Simulation summary

[HSE06+D3(BJ)] NbSn2S6 [No. 162], atomically thin sheet, 1-layer slab (remark: doubtful: it includes the strain energy of another functional's geometry): energy of formation = -0.61 eV per atom
[PBEsol] Pb5SnSe5S [No. 6]: energy of formation = -0.52 eV per atom